We ran r2SCAN on AlNi (Pm3̄m) and found that its mean Bader charge on nickel is -1.88 e and its mean Bader charge on aluminum is 1.88 e.
We ran r2SCAN+rVV10 on vacancy-compensated Ni-doped Pca2₁ HfO₂, Ni on 9.38% of cation sites and vacancies on 4.69% of O sites (stress-free, one quasi-random Hf29Ni3O61 cell) and found that its mean net Bader charge of Ni is 1.30 e, its mean net Bader charge of Hf is 2.72 e and its mean net Bader charge of O is -1.36 e.
We ran r2SCAN+rVV10 on vacancy-compensated Ni-doped Pca2₁ Hf₀.₅Zr₀.₅O₂, Ni on 9.38% of cation sites and vacancies on 4.69% of O sites (stress-free, one quasi-random Zr15Hf14Ni3O61 cell) and found that its mean net Bader charge of Ni is 1.30 e, its mean net Bader charge of Hf is 2.71 e, its mean net Bader charge of Zr is 2.69 e and its mean net Bader charge of O is -1.35 e.
We ran r2SCAN on AlNi₃ (Pm3̄m) (remark: run without spin, though r2SCAN would give the crystal moments) and found that its mean Bader charge on nickel is -0.68 e and its mean Bader charge on aluminum is 2.03 e.
When centrosymmetric orthorhombic (Pbcn) HfO₂ with Ni dopants on 3.12% of the metal sites and dopant-compensating vacancies on 1.56% of the O sites (stress-free, one quasi-random Hf31NiO63 cell) is calculated with r2SCAN+rVV10, the mean net Bader charge of Ni is 1.30 e, the mean net Bader charge of Hf is 2.73 e and the mean net Bader charge of O is -1.37 e.